crystal; symmetry; functional; result
hafnium gold antimonide (Hf2AuSb3); P-4m2; DFT (r2SCAN); N(EF) with SOC 0.51 per eV per atom
ScVP; Pnma; DFT (r2SCAN); DOS at the Fermi level 0.51 per eV per atom
intermetallic Ca2AgAu2; Immm; DFT (r2SCAN); compression modulus 62 GPa
C2H9BKN; P21/c; r2SCAN+rVV10; "K 3p orbital occupancy per atom 6.0; normalized first moment of the occupied K 3p projected density of states about the VBM -13.10 eV; B 2p orbital occupancy per atom 2.4; normalized first moment of the occupied B 2p projected density of states about the VBM -3.17 eV; C 2p orbital occupancy per atom 3.1; normalized first moment of the occupied C 2p projected density of states about the VBM -5.62 eV"
intermetallic Sc2Ru3Cu; R-3m; DFT (r2SCAN); "zz component of the Sc electric-field-gradient tensor in its principal axis system -0.99 ×10²¹ V/m²; electric field gradient asymmetry η at the scandium nucleus 0.00; magnitude of CQ(Sc) 5.29 MHz; highest pure quadrupole resonance frequency of scandium 1.13 MHz; zz component of the Ru electric-field-gradient tensor in its principal axis system 3.72 ×10²¹ V/m²; electric field gradient asymmetry η at the ruthenium nucleus 0.50"
iron vanadium telluride (Fe2VTe3); P21/m; r2SCAN+rVV10; volume 24.4 Å³ per atom
Rb2Bi2(SeO3)3F2; Cm; DFT (r2SCAN); "Rb 4p orbital occupancy per atom 6.0; normalized first moment of the occupied Rb 4p projected density of states about the VBM -8.68 eV; Bi 6s orbital occupancy per atom 1.8; normalized first moment of the occupied Bi 6s projected density of states about the VBM -8.17 eV; Bi 6p orbital occupancy per atom 1.2; normalized first moment of the occupied Bi 6p projected density of states about the VBM -4.30 eV"
EuCo2Ga3; Cmcm; DFT (r2SCAN); "minimum Co–Ga interatomic distance 2.41 Å; minimum Eu–Ga interatomic distance 3.19 Å"